Task: estimate the EV93 result for the (100) face of Nb5Sn (Cmmm) (4.6 Å thick layer).
Answer: WF 3.91 eV

Task: estimate the GGA-PBEsol result for Ba2Cu4GeSb3 (C222).
Answer: electronic DOS in a window of about ±0.4 eV centered on the Fermi energy 0.341 states/eV per atom